SrCoPuO$_{5}$ (C2/c, no. 15) was studied in r2SCAN+U, where its sizes of spin moments (with spin-orbit coupling, Co) equals 2.42 μB, its sizes of spin moments (with spin-orbit coupling, Pu) equals 1.93 μB and its net spin moment (with spin-orbit coupling) equals 4.87 μB per formula unit. Within r2SCAN meta-GGA, Ti$_{4}$NbNi$_{5}$Sn$_{5}$ (R3m, no. 160) is found to have an energy of formation of -0.51 eV per atom. Ca$_{2}$WN$_{3}$ (P$\bar{1}$, no. 2) was studied in r2SCAN meta-GGA, where its electron density of states mass equals 1.4 m_e, its effective density of conduction states at 300 K equals 4.1e+19 per cm³, its distance to the next conduction band equals 0.65 eV, its hole mass equals 2.3 m_e, its hole density of states mass equals 4.0 m_e and its effective density of valence states at 300 K equals 2e+20 per cm³. Within r2SCAN+rVV10, C$_{8}$H$_{7}$BrO (Cc, no. 9) is found to have an electrons per atom (filled shells, C 2p) of 2.8, a band centre from the valence band top (filled shells, C 2p) of -4.42 eV, an electrons per atom (filled shells, H 1s) of 0.7, a band centre from the valence band top (filled shells, H 1s) of -4.97 eV, an electrons per atom (filled shells, O 2p) of 4.6 and a band centre from the valence band top (filled shells, O 2p) of -2.86 eV. BaAuAl$_{6}$ (P4/mmm, no. 123) was studied in r2SCAN meta-GGA, where its colour CIELAB (L*) equals 78, its colour CIELAB (a*) equals 1, its colour CIELAB (b*) equals -5 and its colour CIELAB (C*) equals 5. Within r2SCAN meta-GGA, Tl3AgMn2Se6 (C2/m) is found to have a nearest neighbours (Mn–Se) of 2.58 Å, a nearest neighbours (Ag–Se) of 2.73 Å and a nearest neighbours (Tl–Se) of 3.09 Å. Within r2SCAN meta-GGA, HfZn2Ge2 (Cmcm) is found to have a plasma frequency of 3.89 eV, a rms Fermi velocity of 5.61 ×10⁵ m/s, a resistivity times mean free path of 20.2 ×10⁻¹⁶ Ω m², a lowest plasma frequency of 3.02 eV, a highest plasma frequency of 4.27 eV and a resistivity times mean free path along best axis of 17.1 ×10⁻¹⁶ Ω m². CrHBr$_{4}$ (C2/c, no. 15) was studied in r2SCAN+U+rVV10, where its hole mass within layers equals 3.2 m_e, its hole density of states mass equals 4.6 m_e, its effective density of valence states at 300 K equals 2.5e+20 per cm³, its distance to the next valence band of its spin equals 0.00 eV and its distance to the valence top of the other spin equals 0.20 eV.